Calculated properties

DFT-PBEsol predicts that molybdenum hopping between interstitial positions in rutile GeO2 [P4_2/mnm] (path: the lowest for long-range travel along one line, charge +2) (remark: a rival form or path lies close; the supercell may bias an open shell's anisotropy; not checked against measurements) has a strain derivative of the migration barrier for biaxial strain in the (001) plane (tensile positive) of -83 meV/%, a smallest signed change in migration barrier per unit tensile strain over all orientations, uniaxial stress along [100] of -52 meV/% and a largest (most positive) strain coefficient of the migration energy among orientations, under uniaxial tension along [100] of 11 meV/%.